Computed values

1. K3CrO8 (I-42m), neutral Li interstitial, 24-atom cell: M06-SX calculated largest eigenvalue gap in the neighborhood of the Fermi level 3.218 eV, calculated energy gap between occupied and unoccupied states 3.218 eV, total magnetic moment per cell 3 μB, largest single-site spin moment (m$_{max}$) 2.284 μB
2. ditantalum silicide (Ta$_2$Si) (No. 62), (100) surface, film 10.1 angstroms in thickness: MS-PBEl (remark: doubtful: it includes the strain energy of another functional's geometry) specific surface energy 3.28 J/m2
3. W$_2$MoCrN$_4$(11$\bar{2}$0) surface (No. 187), film 5.6 angstroms in thickness: DFT (r2SCAN) electron work function 4.34 eV
4. Nb$_3$Mn$_2$Co$_7$ (No. 12), Pt$_{Co}$ defect (6-fold site), sublattice concentration 1/21: DFT (r2SCAN) unit cell dimension a 8.337 Å, unit-cell edge length b 4.813 Å, c-axis lattice parameter 8.365 Å, avg. dopant–NN distance (6 neighbors) 2.450 Å, volume change per atom 1.320 %
5. ScIn$_2$Al$_3$N$_6$ (No. 8), Ge$_{Al}$ defect (site 2 of 3), sublattice concentration 1/9: DFT (r2SCAN) unit cell dimension a 12.36 Å, unit-cell edge length b 3.292 Å, c-axis lattice parameter 7.766 Å, avg. dopant–NN distance (4 neighbors) 1.893 Å, volume change per atom 0.967 %
6. Ti2WRu (P4/mmm), Pd substituting for Ru, 10% Pd: hybrid DFT (HSE06) DOS near E$_F$ (about ±0.4 eV) 0.588 states/eV per atom
7. Cd2HgSSe2 (Cmc21), (100) surface, 12.8 Å film: r2SCAN+D3(BJ)-ATM specific surface energy 0.42 J/m2
8. HfNi$_2$Si$_2$ (No. 129), Ti$_{Hf}$ defect, sublattice concentration 1/8: DFT (PBEsol) DOS near E$_F$ (about ±0.4 eV) 0.470 states/eV per atom